First-principles data

According to HSE, an interstitial K atom (K(i)) in 4H-SiC (remark: the carriers may be the host's own; a lower state may be missing; a further charge may be stable; this method missed its lab check) has an only stable charge of 1 e.

At the RPBE//rev-vdW-DF2 level, transfer of the cyclo-C(CHCH3)CHCHCHCH ligand from the Co adatom of Co(cyclo-C(CHCH3)CHCHCHCH)* to the Co(0001) surface shows an activation barrier from the adsorbed reactant of 0.35 eV.

At the PBEsol (partly with r2SCAN force constants) + T-matrix and Boltzmann transport level, C replacing Ga (C(Ga)) in zinc-blende GaSb (charge +1, no free-carrier scattering, 1e20 defects/cm³) (remark: the same calculation in r2SCAN missed its lab check on dopants that give free carriers; the defect's scattering is probably a little low; the host's gap nearly or wholly closes in this functional; sensitive to a small gap between the defect's levels) shows a lattice thermal conductivity at 300 K (with only the defect's force-constant change) of 21.5 W/(m K).

According to PBEsol ΔSCF on r2SCAN+rVV10 geometries, a C atom (in C4H8O; bonded to 2 H and 2 C; C-C 1.52 Å) of reacted butanal (inserted into a surface Si-O bond) on amorphous SiO2 bearing 4.1 OH groups per square nanometer (coverage 0.69 per nm²) (remark: its lab check passed, but had no case like this; one small patch, and a learned potential made the glass; the surface is metastable, as it has a lower form; other products may be lower) has a core-level C 1s binding energy (from the vacuum level of the adsorbate-free surface, calibrated to one measured line) of 290.20 eV.

At the ωB97M-V//ωB97X-D3(BJ) level, gaseous WCp(CO)⁺ (cation of: carbonyl(cyclopentadienyl)tungsten) shows a ground-state spin multiplicity of 3.

According to rev-vdW-DF2, P in place of one Ti atom 1.0 Å below the Si-terminated C54-TiSi2(111) surface (axes a < b < c, P relaxes off the site) (remark: the clean surface is partly reconstructed; metastable, as the impurity lies lower away from the site) has a height of P above the clean surface's top atoms of 0.74 Å, a displacement of P from the lattice site of 1.80 Å, a distance from P to the nearest Si of 2.27 Å, a Bader charge of P of -0.93 e and a largest displacement of a host atom of 0.65 Å.

According to HSE06 on r2SCAN geometries, an O atom (bonded to 1 Ga and 2 Zn at 1.82 to 1.98 Å) in low-density non-crystalline InGaZnO4 (mass density 4.75 g/cm³) (defect-free, quenched sample 3) (remark: such values missed their lab check; a learned potential made the glass; the sign means little, as η is near 1) has a quadrupole coupling C_Q of ¹⁷O of -3.93 MHz.

According to r²SCAN, an In atom (bonded to 6 O and 1 H; to 6 O without the defect; 1.94 Å from the defect) at interstitial H (charge -1; as H on metal; nearest metals Ga at 1.7 Å, In at 1.9 Å, In at 3.0 Å, Ga at 3.0 Å and In at 3.2 Å) in non-crystalline In–Ga–Zn oxide with [In]:[Ga]:[Zn] = 2:1:2 (remark: not checked against measurements; a learned potential made the glass; usually not the lowest form at this charge; without the cell's charged background, about 0.2 eV higher per unit of positive charge; with the core hole its sign may differ) has an initial-state In 1s binding-energy shift (relative to its element's mean in the defect-free film) of 0.09 eV and an initial-state In 1s binding-energy shift (relative to the same atom without the defect) of -0.16 eV.